Computed values

Formula; Symmetry; System; Functional; Remark; E_surf [J m-2]; expt.
Sc4Pt2AgZn; R-3m; (11-20) surface, 4.7 Å film; HSE06; doubtful: it includes the strain energy of another functional's geometry; 1.20; -
(0001) hexagonal CrPd₃Cu₃ surface; P6₃/m, no. 176; 11.0 Å film; PBEsol; not the ground state; 1.61; -
(100) orthorhombic calcium peroxide surface; Pna2₁, no. 33; 3.5 Å film; r²SCAN; -; 1.00; -
(010) monoclinic Ca₂PdAu surface; P2₁/m, no. 11; 4.5 Å film; r²SCAN; -; 0.88; -
(11-20) trigonal Au₃Sb₂ surface; P-3m1, no. 164; 9.9 Å film; PBEsol; -; 0.61; -
(11-20) rhombohedral Co₂AgCu surface; R3m, no. 160; 6.5 Å film; r²SCAN; -; 1.51; -
(11-20) trigonal Hf₂PdNi₃Al₂ surface; P3m1, no. 156; 10.2 Å film; r2SCAN+rVV10; -; 2.41; -
(010) monoclinic HgN₂ surface; C2/m, no. 12; 8.7 Å film; LDA; doubtful: it includes the strain energy of another functional's geometry; 0.14; -
(11-20) rhombohedral LiRuO₃ surface; R-3c, no. 167; 10.1 Å film; optPBE-vdW; doubtful: it includes the strain energy of another functional's geometry; 1.25; -
AuCu4; I4/m; (110) surface, 8.3 Å film; r2SCAN+SOC; doubtful: it includes the strain energy of another functional's geometry; 1.70; Cu0.8Au0.2 (alloy): mean surface energy 1.16 J/m² (1123 K)
(100) orthorhombic V₅Al surface; Cmmm, no. 65; 6.4 Å film; HSE12s; doubtful: it includes the strain energy of another functional's geometry; 2.87; -
AgAlSe2; R-3m; (11-20) surface, 7.4 Å film; r²SCAN; -; 0.18; -